DFT results

## KTlSnSe5 (I4/mcm)
HSE06 results
theoretical band gap: 1.20 eV

## Sr19In9N9 (C2/m)
r2SCAN+rVV10 results
formation energy: -0.69 eV per atom

## double perovskite Ba2ZnUO6
r2SCAN+rVV10 results
shear modulus: 54 GPa
Young's modulus: 141 GPa

## orthorhombic Tc2Co3Al (Cmmm), nonmagnetic calculation
r2SCAN results
volume: 12.0 Å³ per atom

## Ca15SnGe16O48 (Cm)
r2SCANh results
theoretical band gap with spin-orbit coupling: 1.93 eV
density: 5.34 g/cm³
energy above competing phases: 89 meV/atom

## orthorhombic CaPd2Sb(101) surface (Pnma), slab: large
r2SCAN results
adsorption energy of NH3 by r2SCAN: -0.94 eV

## tetragonal K2HgSnSe4 (I-42m)
r2SCAN+rVV10 results
formation energy: -0.88 eV per atom

## cubic U3Pt3Sb4 (I-43d)
r2SCAN results
largest atomic moment: 2.14 μB
magnetisation: 0.00 T
lead of parallel spins over the best other order: -14 meV per magnetic atom

## Zn2TeI3 (P21/c), (10-2) surface, against: TiO2
r2SCAN+rVV10 results
semilocal ionisation energy: 6.51 eV
semilocal electron affinity: 4.30 eV

## monoclinic Sr2Y2O5 (C2/m)
r2SCAN results
theoretical band gap: 3.87 eV

## β-tin tetraborate
r2SCAN results
formation energy: -2.37 eV per atom

## double perovskite Cs2NaInF6
r2SCAN results
density: 4.90 g/cm³
energy above competing phases: -42 meV/atom
cohesive energy: 4.03 eV/atom
experiment: density 4.87 g/cm³ (K2NaCrF6 type, X-ray density)